Crystal  Space group  Case  Method  Remark  Result
Y$_{2}$ScInN$_{4}$  P2/m  biaxial ε$_{∥}$ = -1.6%, (001) plane  DFT (PBEsol)  -  lowest optical phonon at the zone centre (negative if imaginary) 106.4 cm⁻¹
CuAu-I ordered In$_{0.5}$Ga$_{0.5}$As  P-4m2  at p = 6 GPa  DFT (PBEsol)  -  lowest optical phonon at the zone centre (negative if imaginary) 43.99 cm⁻¹
SnSi2Ge3  Imm2  -  DFT (PBEsol)  -  lowest optical phonon at the zone centre (negative if imaginary) 61.21 cm⁻¹
Cs$_{2}$SnBr$_{4}$Cl$_{2}$  I4/mmm  cell parameters taken from Rb$_{2}$SnBr$_{4}$Cl$_{2}$  DFT (PBEsol)  -  lowest optical phonon at the zone centre (negative if imaginary) 28.71 cm⁻¹; mean electronic relative permittivity 3.594; long-wavelength refractive index (mean over directions) 1.896
AgPd$_{2}$AuIn$_{2}$  P3m1  -  MACE-MPA-0 (machine-learned potential)  -  lowest optical phonon at the zone centre (negative if imaginary) 58.03 cm⁻¹
CoPtSn4  P4/mmm  -  DFT (PBEsol)  -  lowest optical phonon at the zone centre (negative if imaginary) 78.59 cm⁻¹
β-gallium monosulfide  -  biaxial ε$_{∥}$ = +2%, (0001) plane  vdW-DF-C09  -  lowest optical phonon at the zone centre (negative if imaginary) 21.05 cm⁻¹
Al$_{5}$GaP$_{6}$  P31m  biaxial ε$_{∥}$ = -1.6%, (0001) plane  DFT (PBE)  -  lowest optical phonon at the zone centre (negative if imaginary) 96.19 cm⁻¹
TaWCN  Pmm2  -  MACE-MPA-0 (machine-learned potential)  -  lowest optical phonon at the zone centre (negative if imaginary) 65.83 cm⁻¹
NiAs-type molybdenum mononitride  P6$_{3}$/mmc  -  PET-MAD-S 1.6 (machine-learned potential)  -  lowest optical phonon at the zone centre (negative if imaginary) 155.2 cm⁻¹
Mg$_{6}$S$_{3}$Se$_{2}$Te  P4/mmm  -  SevenNet-l3i5 (machine-learned potential)  -  lowest optical phonon at the zone centre (negative if imaginary) -89.38 cm⁻¹
ordered Si$_{0.5}$Ge$_{0.5}$  P-6m2  biaxial ε$_{∥}$ = -1%, (10-10) plane  GFN1-xTB (tight binding)  -  lowest optical phonon at the zone centre (negative if imaginary) 59.70 cm⁻¹
BiCl (bismuth(I) chloride)  C2/m  -  rVV10  -  lowest optical phonon at the zone centre (negative if imaginary) 27.91 cm⁻¹
γ-ZrH  P42/mmc  at 6 GPa  DFT-LDA  -  lowest optical phonon at the zone centre (negative if imaginary) 147.6 cm⁻¹
ordered Cd$_{0.5}$Zn$_{0.5}$Te  P3m1  -  bond-order (force field)  -  lowest optical phonon at the zone centre (negative if imaginary) 62.18 cm⁻¹
Ti$_{2}$GeO$_{6}$  C2  -  PBE+U  -  lowest optical phonon at the zone centre (negative if imaginary) 87.20 cm⁻¹
As$_{2}$SeTe$_{2}$  -  two-dimensional structure  DFT (PBEsol)  -  lowest optical phonon at the zone centre (negative if imaginary) 53.82 cm⁻¹
Zr$_{3}$Ti$_{3}$MoN$_{7}$  Cm  -  MACE-MPA-0 (machine-learned potential)  -  lowest optical phonon at the zone centre (negative if imaginary) 72.61 cm⁻¹
Ga$_{2}$Al$_{4}$PAs$_{5}$  P3m1  -  MACE-MPA-0 (machine-learned potential)  -  lowest optical phonon at the zone centre (negative if imaginary) 39.89 cm⁻¹
ordered In$_{0.5}$Ga$_{0.5}$Se  P-3m1  biaxial ε$_{∥}$ = +1.2%, (0001) plane  PBE+D3(BJ)  -  lowest optical phonon at the zone centre (negative if imaginary) 19.32 cm⁻¹
Hf$_{4}$Al$_{2}$CN  P-3m1  -  PET-OMat-S (machine-learned potential)  -  lowest optical phonon at the zone centre (negative if imaginary) 51.38 cm⁻¹
Ga4TeSeS2  P3m1  -  PET-MAD-S 1.6+D3(BJ) (machine-learned potential)  -  lowest optical phonon at the zone centre (negative if imaginary) 21.44 cm⁻¹
NiAg$_{2}$Hg  C2/m  -  MACE-MPA-0 (machine-learned potential)  -  lowest optical phonon at the zone centre (negative if imaginary) 24.66 cm⁻¹
NaYAsBr  R3m  at p = 6 GPa  PET-OMAD-S (machine-learned potential)  -  lowest optical phonon at the zone centre (negative if imaginary) 107.5 cm⁻¹
HfZr$_{3}$C$_{2}$N$_{2}$  Cm  -  PET-MAD-S 1.6 (machine-learned potential)  -  lowest optical phonon at the zone centre (negative if imaginary) 129.9 cm⁻¹
Hf$_{3}$SnC$_{2}$  P-3m1  -  PET-OMat-S (machine-learned potential)  -  lowest optical phonon at the zone centre (negative if imaginary) -152.1 cm⁻¹
TaWMo$_{4}$P$_{6}$  Pmm2  -  PET-MAD-S 1.6 (machine-learned potential)  -  lowest optical phonon at the zone centre (negative if imaginary) 117.1 cm⁻¹
YAgOTe  P3m1  -  MACE-MPA-0 (machine-learned potential)  doubtful: it relaxed to a cell whose proportions differ from the given one's by over 8%  lowest optical phonon at the zone centre (negative if imaginary) 41.73 cm⁻¹
hcp La  P63/mmc  -1.6% biaxial strain in the (0001) plane  DFT-LDA  -  lowest optical phonon at the zone centre (negative if imaginary) 23.05 cm⁻¹
La$_{2}$FeAlO$_{6}$  P4/mmm  -  PET-OMat-S (machine-learned potential)  -  lowest optical phonon at the zone centre (negative if imaginary) 73.52 cm⁻¹
wurtzite indium monoantimonide  P6$_{3}$mc  [1-100] axis strained uniaxially by -1.5%  DFT-LDA  doubtful: differences from other cells or methods may come from unequal k-meshes, smearings or other settings  lowest optical phonon at the zone centre (negative if imaginary) 29.61 cm⁻¹
ordered K$_{0.5}$Na$_{0.5}$I  R-3m  biaxial ε$_{∥}$ = +3%, (0001) plane  PET-MAD-S 1.6 (machine-learned potential)  -  lowest optical phonon at the zone centre (negative if imaginary) 51.84 cm⁻¹